Simulation summary

DFT (r2SCAN) predicts that rhombohedral HfPd4Al3 in R-3m, #166 has a reflectance at 589 nm of 55.07 %, a refractive index at 589 nm of 2.659, an extinction coefficient at 589 nm of 3.207 and an extinction coefficient at 193 nm of 1.882. SOGGA gives tetragonal Mg2ScTiIr2Zn2 in P-4m2, #115 an energy of formation of -0.43 eV/atom. DFT (r2SCAN) predicts that AgNi3Cu3Al in R3m has a density of 8.674 g/cm³, a mean distance to the nearest neighbour of 2.423 Å, a lattice constant a of 4.067 Å, a lattice constant c of 20.11 Å and a mean distance from the Ag site to its 14 nearest neighbours of 2.688 Å. DFT (r2SCAN) gives Au3PTe2S2 in Pc a mean electron mass of 0.57 m_e. DFT-PBEsol gives tetragonal Ag2HgGeS4 in I-42m, #121 a shear modulus (Hill average) of 17.17 GPa, a Young's modulus (Hill average) of 47.40 GPa, an elastic constant C11 of 79.05 GPa, an elastic constant C12 of 59.14 GPa, an elastic constant C13 of 59.37 GPa and an elastic constant C33 of 81.21 GPa. DFT-PBEsol gives monoclinic PbCd3S4 in Pm, #6 an energy of formation of -0.52 eV/atom. HSE06+D3(BJ) gives monoclinic CuAsO4 in C2/m, #12 a theoretical band gap of 2.02 eV. DFT-PBEsol gives trigonal CoNi3Ge2 in P3m1, #156 (using the PtNi3Ge2 cell parameters) a net moment of 0.04 μB/atom. DFT (LDA) gives MgAu2F12 in P-4m2 (at 0.5 GPa) a theoretical smallest direct gap of 0.910 eV. DFT-PBEsol gives KInCl3 in R-3 a theoretical band gap of 1.97 eV. DFT (r2SCAN) gives tetragonal Pb3Cd2S5 in I4/mmm, #139 (+1.5% (100) biaxial strain, out-of-plane dimension fixed) a hole mass (harmonic mean over directions) of 0.281 m_e, an energy relative to the unstrained cell of 4.819 meV/atom and a mean in-plane stress, positive in tension of 2.021 GPa. DFT (r2SCAN) predicts that trigonal SnSi5 in P-3m1, #164 (using the GeSi5 cell parameters) has a mean distance to the nearest neighbour of 2.334 Å and a mean distance from the Sn site to its 4 nearest neighbours of 2.610 Å.